Simulation summary

hexagonal UPt₃, (0001) surface plane, 7.4 Å film / DFT (LDA) / work function 4.67 eV
tetragonal Zr-Nb-Mn compound ZrNb₄Mn₅ (P4/mmm), (101) surface plane, 6.0 Å film / DFT-r2SCAN / work function 3.82 eV
rhombohedral Zr₂Ti₂C₃N (R-3m), (11-20) surface plane, 6.3 Å film / DFT-PBEsol / work function 3.24 eV
Fe-Pd-Zn compound FePd₂Zn, (110)-oriented film, about 8 Å thick, with Ag for the outermost Zn / DFT-r2SCAN / work function 4.56 eV